Calculated properties

According to r2SCAN+rVV10 on rev-vdW-DF2 geometries, an ordered monolayer of the thiol C12H10S (R-SH → RS* + H*, R = biphenyl-4-yl, H* on a surface anion) on bare AlN(10-10) (2.59 molecules per nm², 2 per cell) (remark: this kind of calculation missed its lab check; such changes were mostly too negative) has a vacuum level shift ΔE_vac on coating, excluding band bending of -0.47 eV.
According to r2SCAN+rVV10, a trivalent silicon defect bonded to three oxygen atoms near the SiO2/Si(001) interface in model 3 (3.6 Å into the amorphous SiO2 from interface 2, total charge 0, reaction: Si• + H2O → Si-OH + H) (remark: one path at one site in one model; the bonds that change differ from those named; not checked against measurements) has an ETS − E(DB⁰) − E(H2O, gas) of -0.22 eV.
At the ωB97M-V//ωB97X-D3(BJ) level, the gas-phase ion-pair formation e⁻ + Mg(NHMe)(NEtMe) → Mg(NHMe)⁻ + NEtMe⁺ (rearranged) + e⁻ (remark: not checked against measurements) shows a thermochemical reaction threshold ΔE(0 K) of 7.08 eV.
At the ωB97X-D3(BJ) level, the reactant complex of the gas-phase abstraction Nb((CH3)3CN)(N(CH3)2)3 + OH → Nb(CH3C(CH2)(CH3)N)(N(CH3)2)3 + H2O (doublet) shows an entropy difference ΔS vs. free reactants (298 K, 1 bar) of -133.2 J/(mol K), a Nb···O separation in the additional bonding contact between the reactants of 1.99 Å, a MBO(Nb–O) for the additional bond between reactants 1 and 2 of 0.92, a net charge of the first reactant fragment from Hirshfeld population analysis of 0.27 e and a total spin population on the atoms of the first reactant of 1.00.
According to HISS, C on Ga's site with added H near the interface of Al2O3 on GaN(0001) (1.3 Å into the GaN from interface 1, the Ga face, (0001), of GaN against Al2O3) (remark: one site in one model; the passivant doesn't stay bonded at the defect; not checked against measurements) has an energy released on binding a free H atom, with the defect in charge state +1 both before and after of 2.63 eV.
According to DFT (LDA), Ruddlesden-Popper Sr4Ti3O10 with 1 K for Sr and 1 Ta for Ti in 2 formula units (lowest arrangement found, stress-free, space group C2, the ideal Ruddlesden-Popper cell's axes a ≤ b) (remark: the same calculation in PBEsol on the r2SCAN+rVV10 structure missed its lab check) has an electronic contribution to the permittivity along a of 5.48, an ε^∞_bb of 5.48 and an ε^∞_cc of 5.08.
At the ωB97M-V//ωB97X-D3(BJ) level, the gas-phase dissociative ionization e⁻ + YH(NMe2)2 → Y(NMe2)2 + H⁺ + 2 e⁻ (remark: not checked against measurements) shows a thermochemical reaction threshold ΔE(0 K) of 16.62 eV.
At the DFT-r2SCAN level, N_Si at the C-core 90° Shockley partial in the basal plane of SiC in #186 (4H polytype, Burgers vector 1/3⟨1-100⟩, line along ⟨11-20⟩, glide plane (0001), core structure: glide set, with the single-period reconstruction, one defect per 12.3 Å of line) (remark: this method missed its lab check in Si) shows a dislocation binding energy of the defect with charge +1, positive if attractive of 2.17 eV, a dislocation binding energy of the defect with charge 0, positive if attractive of 2.29 eV and a dislocation binding energy of the defect with charge -1, positive if attractive of 2.36 eV.